Compound & Space group & Functional & Vacuum potential step across an isolated monolayer [eV] \\
\hline
rhombohedral Ge3Sb23Se43Ta & R3, no. 146 & r2SCAN+rVV10 & 0.42 \\